First-principles data

compound, space group, system, method, remark, result
amorphous NbYO4 on 4H-SiC, -, -, r2SCAN with hybrid band edges, a learned potential made the glass, "valence band offset (VBO, barrier for holes from 4H-SiC into NbYO4) 2.58 eV"
orthorhombic V2TaC, "C222_1, #20", partner: Mg(0001), r2SCAN, -, "W_adh with Mg(0001) (DFT, r²SCAN) 2.12 J/m²; r2SCAN wetting ratio with Mg(0001) 1.74; r2SCAN interface energy with Mg(0001) 1.70 J/m²"
film of cubic Pt(110) on cubic PoO2(110), -, -, r2SCAN+rVV10, this method failed a lab check: work of separation, work per unit area to separate the interface into two free surfaces 1.65 J/m²
rhombohedral SbI3(10-11)/rhombohedral IrF3(10-14) heterostructure, -, -, r2SCAN+rVV10 with HSE06 band edges, -, Ev(SbI3) - Ev(IrF3) -0.337 eV; Ec(SbI3) - Ec(IrF3) -1.38 eV
Zn(0001) on SrMoO4(001) (scheelite structure), -, -, r2SCAN+rVV10, this method failed a lab check: a work of adhesion's change between two substrates, reversible work per unit area to separate the interface into two free surfaces 0.400 J/m²; metal–substrate work of adhesion Wa (not exceeding 2σ_metal) 0.399 J/m²; Young contact angle θY 108 °
"Fm-3m CoSi2(110) on Im-3m W(110), fit 2", -, -, r2SCAN+rVV10, -, work per unit area to separate the interface into two free surfaces 4.81 J/m²; minimum atom–atom distance between film and substrate 2.50 Å; contact potential -0.0108 eV
Pt(111) on CaO(001) (rock salt structure), -, -, r2SCAN+rVV10, this method failed a lab check: a work of adhesion's change between two substrates, reversible work per unit area to separate the interface into two free surfaces 1.19 J/m²; metal–substrate work of adhesion Wa (not exceeding 2σ_metal) 1.19 J/m²; Young contact angle θY 116 °
Fm-3m Ag(110) on P-1 HfZrO4(101) [baddeleyite (-101)], -, -, r2SCAN+rVV10, this method failed a lab check: work of separation, work per unit area to separate the interface into two free surfaces 0.829 J/m²
film of cubic Al(111) on hexagonal WS2(0001), -, -, r2SCAN+rVV10, -, minimum atom–atom distance between film and substrate 3.09 Å; potential step due to the interface dipole -0.391 eV
"film of hexagonal WN(10-12) on cubic Au(100), lattice match 4", -, -, r2SCAN+rVV10, -, work per unit area to separate the interface into two free surfaces 3.67 J/m²; minimum atom–atom distance between film and substrate 2.79 Å; contact potential -0.763 eV
cubic Fe3Si(111) deposited on rhombohedral Al2O3(0001), -, -, r2SCAN+rVV10 with HSE06 band edges, this method failed a lab check: a barrier's change between two metals on one substrate, electron Schottky barrier 3.27 eV; hole Schottky barrier 4.93 eV
"film of cubic Al(110) on cubic RuAl(110), lattice match 3", -, -, r2SCAN+rVV10, -, work per unit area to separate the interface into two free surfaces 3.63 J/m²; minimum atom–atom distance between film and substrate 2.43 Å; contact potential -0.627 eV
film of rhombohedral Ba3V2O8(01-12) on tetragonal BaTiO3(110), -, -, r2SCAN+rVV10, -, work per unit area to separate the interface into two free surfaces 1.21 J/m²; minimum atom–atom distance between film and substrate 2.18 Å; potential step due to the interface dipole -0.472 eV
amorphous Al0.6Sr0.4O1.3 on GaN, -, -, dielectric-dependent PBE0, a learned potential made the glass, computed electronic band gap of the insulating layer 6.16 eV
tetragonal Ta2Se(001) deposited on tetragonal HgCdTe2(001) [zincblende (100)], -, -, r2SCAN+rVV10 with HSE06 band edges, this method failed a lab check: a barrier's change between two metals on one substrate, electron Schottky barrier -0.450 eV; hole Schottky barrier 0.883 eV
film of cubic Pd(110) on tetragonal TbPO4(100), -, -, r2SCAN+rVV10, this method failed a lab check: work of separation, work per unit area to separate the interface into two free surfaces 0.966 J/m²
HfSSe on Mo0.5W0.5Se2, -, -, r2SCAN+rVV10 with HSE06 band edges, -, Ec(HfSSe) - Ec(Mo0.5W0.5Se2) -1.08 eV
P2/c ZnWO4(111) on P21/c TaON(11-1), -, -, r2SCAN+rVV10 with HSE06 band edges, -, Ev(ZnWO4) - Ev(TaON) -1.10 eV; Ec(ZnWO4) - Ec(TaON) 0.169 eV
orthorhombic Cu2ZnSiS4(010)/tetragonal BaTe2(100) heterostructure, -, -, r2SCAN+rVV10 with HSE06 band edges, -, Ev(Cu2ZnSiS4) - Ev(BaTe2) -1.35 eV; Ec(Cu2ZnSiS4) - Ec(BaTe2) 0.274 eV
P213 PdGa(100) on Fm-3m TiC(100), -, -, r2SCAN+rVV10, -, work per unit area to separate the interface into two free surfaces 1.98 J/m²; minimum atom–atom distance between film and substrate 2.06 Å; contact potential -0.0454 eV
film of cubic TaN(100) on rhombohedral Sb2Te3(0001), -, -, r2SCAN+rVV10, -, minimum atom–atom distance between film and substrate 3.02 Å; potential step due to the interface dipole -0.952 eV
cubic Ag2O(100)/TiO2(100) [P4_2/mnm] heterostructure, -, -, r2SCAN+rVV10 with HSE06 band edges, -, Ev(Ag2O) - Ev(TiO2) 1.00 eV; Ec(Ag2O) - Ec(TiO2) -1.34 eV
hexagonal LaGa2(10-12) deposited on tetragonal AlGaAs2(100) [zincblende (110)], -, -, r2SCAN+rVV10 with HSE06 band edges, this method failed a lab check: a barrier's change between two metals on one substrate, electron Schottky barrier 0.990 eV; hole Schottky barrier 0.760 eV
film of rhombohedral Ba3P2O8(0001) on hexagonal MoTe2(0001), -, -, r2SCAN+rVV10, -, work per unit area to separate the interface into two free surfaces 0.281 J/m²; minimum atom–atom distance between film and substrate 3.54 Å; potential step due to the interface dipole -0.509 eV
tetragonal In2ZnGeN4, "I-42m, #121", -, HSE06, -, electron complexity factor (HSE06) 0.9; minimum eigenvalue of the electron effective mass tensor at the HSE06 level 0.14 m_e; effective mass m* of electrons along the axis of largest mass from the HSE06 hybrid functional 0.15 m_e; smallest HSE06 direct gap between the first and second conduction bands near the band edge 2.84 eV; assured Fermi surface complexity factor for electrons from HSE06 0.9; assured DOS mass md* for electrons from HSE06 0.14 m_e
Pnma PtSi(101) on Im-3m Cr(111), -, -, r2SCAN+rVV10, -, work per unit area to separate the interface into two free surfaces 3.99 J/m²; minimum atom–atom distance between film and substrate 2.42 Å; contact potential 1.33 eV
WSeTe on WSSe, -, -, HSE06 with r2SCAN's spin-orbit shift, -, computed Eg(WSSe) 1.90 eV; computed Eg(WSeTe) 1.49 eV
film of cubic ZrN(100) on cubic ZrB12(100), -, -, r2SCAN+rVV10, -, work per unit area to separate the interface into two free surfaces 2.65 J/m²; minimum atom–atom distance between film and substrate 1.57 Å; contact potential -2.73 eV
Im-3m Li(100) on Pm-3m TmMg(100), -, -, r2SCAN+rVV10, -, work per unit area to separate the interface into two free surfaces 1.30 J/m²; minimum atom–atom distance between film and substrate 3.06 Å; contact potential -0.121 eV
orthorhombic SrZnO2(001)/rhombohedral KDyS2(0001) heterostructure, -, -, r2SCAN+rVV10 with HSE06 band edges, 4f levels left out, Ev(SrZnO2) - Ev(KDyS2) -3.11 eV; Ec(SrZnO2) - Ec(KDyS2) -2.42 eV
cubic Si(111)/InSe(0001) [P6_3/mmc] heterostructure, -, -, r2SCAN+rVV10 with HSE06 band edges, -, Ev(Si) - Ev(InSe) -0.570 eV; Ec(Si) - Ec(InSe) -0.576 eV
film of Nb(110) on baddeleyite-structured ZrO2(111), -, -, r2SCAN+rVV10, -, equilibrium interface separation deq 1.33 Å